Formula, System, Method, Remark, Highest harmonic wavenumber of H [cm-1], Bader charge of H [e]
"oxygen vacancy containing a single hydrogen atom, low-density amorphous InGaZnO₄, 5.24 g/cc", "Ga–H–Ga bridge in charge state -1, bonds of 1.64 and 1.84 Å, min. H···O separation 2.67 Å", r²SCAN, a learned potential made the glass; this method's wavenumbers just missed their lab check, 1584, -0.46